According to optB88-vdW, trigonal Pt₄S₃Te₅ (P3m1, trigonal) has an electronic density of states near the Fermi level (within about 0.4 eV) of 0.359 states/eV per atom.